Computed values

Calculations on stannite Cu2MgSnS4 (anion: S) with HSEsol yield an energy of hydrolysis to H2S of -0.24 eV per H₂O.